WC-type niobium nitride, (10-11)-oriented surface, Nb termination above N by r²SCAN → workfunction 3.48 eV; vs measured: NbN (phase not stated): work function = 3.92 eV